First-principles data

r²SCAN on HSE06 geometries gives a C dopant on an Al site next to a La dopant on an Al site (CAl–LaAl) in α-alumina (charge +2, spin 1/2, about C1 symmetry, nucleus: Al with 6 O at 1.80 to 1.98 Å, 1.85 Å from the atom with the most spin) (remark: the isotropic part lacks core polarization) a ²⁷Al isotropic hyperfine coupling constant of -21.2 MHz and a ²⁷Al dipolar hyperfine coupling b (A∥ = a_iso + 2b) of -0.61 MHz. DD-PBE0 on HSE06 geometries predicts that a Zr dopant on an Al site next to a Zr dopant on an Al site (ZrAl–ZrAl) in aluminum nitride (charge -1, spin 1/2, about Cs symmetry, nucleus: Al with 4 N at 1.83 to 1.90 Å, 3.25 Å from the atom with the most spin, mean of 2 alike) (remark: the isotropic part lacks core polarization) has a ²⁷Al isotropic hyperfine coupling constant of 19.3 MHz and a ²⁷Al dipolar hyperfine coupling b (A∥ = a_iso + 2b) of 1.17 MHz.